Simulation summary

We ran DFT (PBEsol) on hexagonal zinc sulfide (-3% uniaxial strain parallel to [1-100]) and found that its energy relative to the unstrained cell is 5.529 meV/atom and its uniaxial stress, positive in tension is -2.763 GPa.
We ran r2SCAN+rVV10 on rhombohedral boron nitride (+2% uniaxial strain parallel to [11-20]) and found that its energy relative to the unstrained cell is 9.207 meV/atom and its uniaxial stress, positive in tension is 16.95 GPa.